When PbSrHfZrO6 (F-43m) is calculated with DFT-PBEsol (remark: without LO-TO splitting), the highest optical phonon frequency at Γ is 855 cm⁻¹.
When TaInN₂O (C2/m) is calculated with DFT-PBEsol, the average electron effective mass is 0.45 m₀.
When CdZn4S4Se (R3m) (+2.25% shear strain between [1-100] and [0001]) is calculated with PET-OMat-S (machine-learned potential), the strain-induced change in total energy is 0.875 meV per atom and the τ_shear is 0.559 GPa.
When TiO₂ (Fd3̄m) (+3% (001) biaxial strain) is calculated with PBE+U, the strain-induced change in total energy is 7.847 meV per atom and the average in-plane normal stress (+ tensile, − compressive) is 1.671 GPa.